{"formula": "Mn2Al5", "sg": "P63/mmc", "case": "(10-11) surface", "xc": "DFT (r2SCAN)", "surface energy γ [J/m²]": 1.6}